Task: estimate the r2SCAN+rVV10 result for C7H5FeNO5 (space group P21/c).
Answer: formation energy -0.6 eV/atom

Task: estimate the r2SCAN+rVV10 result for 1T-HfS2 (space group P-3m1, No. 164).
Answer: mean Bader basin volume (Hf) 12.0 Å³ and mean Bader basin volume (S) 27.5 Å³